Simulation summary

formula & system & theory & density of states within about 0.2 eV of the Fermi level [states/eV per atom] & largest spin moment on one atom [μB] & largest orbital moment on one atom, in size [μB] \\
\hline
γ′-trinickel aluminide & (3 1 1) face, 4.2 Å slab & PBEsol+SOC & 1.186 & 0.340 & 0.044 \\